First-principles data

diamond cubic Si, carbon-nitrogen pair (C_Si–N_i), charge 0, spin 1/2, about C1 symmetry, nucleus: Si with 4 Si at 2.36 to 2.44 Å, 5.74 Å from the atom with the most spin; PBEsol on HSE06 geometries; Voronoi atomic spin population ρ: 0.041 electrons
4H-CSi (P6_3mc), fluorine-fluorine pair (F_C–F_i), 4H polytype, charge +1, spin 1/2, on the quasi-cubic site of C, about C1 symmetry, nucleus: F with 2 Si at 1.76 to 1.82 Å, part of the defect, 1.82 Å from the atom with the most spin; PBEsol on HSE06 geometries (remark: probably depends on the cell's size); Voronoi atomic spin population ρ: 0.030 electrons
monoclinic HfO2, molybdenum interstitial (Mo_i), charge +2, spin 1, about Ci symmetry, nucleus: Hf with 7 O at 2.05 to 2.30 Å and 1 Mo at 2.56 Å, 2.56 Å from the atom with the most spin, mean of 2 alike; r2SCAN on HSE06 geometries (remark: the ground state is unsure); Voronoi atomic spin population ρ: -0.017 electrons